Calculated properties

Compound  System  Method  Remark  Core-level Hf 4f7/2 binding energy (from the vacuum level of the adsorbate-free surface, calibrated to one measured line) [eV]
monoclinic HfO2(-111) hydroxylated to 2.3 bridged and 2.3 terminal OH groups/nm²  surface Hf atom (bonded to 6 O, and to O of the adsorbate; 1.6 Å below the adsorbate-free surface's top heavy atom; one of 2 alike) beside intact adsorbed RuO4, coverage 0.76 × 10¹⁴ cm⁻²  HSE06 ΔSCF on r2SCAN+rVV10 geometries  its lab check passed, but had no case like this; its calibration, in a metal, may not carry over; less sure for a transition metal in a compound  21.29